| formula | symmetry | system | lab value | theory | result |
|---|---|---|---|---|---|
| K2Ti3O7 | P21/m | temperature: 300 | - | r2SCAN+U | phonon thermal conductivity in the c direction at 300 K from the BTE with r2SCAN+U force constants 2.27 W/m-K |
| Re2PdO8 | P-4 | - | - | G0W0@r2SCAN | offset of the lowest direct bandgap above the fundamental bandgap in one-shot GW before excitonic corrections 0.02 eV |
| Hf2ZrB4 | Immm | spin-orbit: if heavy | - | the bands' velocities (r2SCAN, with PBEsol's spin-orbit correction) | plasma frequency (r2SCAN, with any SOC correction) 4.22 eV |
| Gd2O3 | C2/m | - | Gd2O3 (Ia-3): band gap = 5.3 eV (approximate) | r2SCAN | computed bandgap 4.04 eV |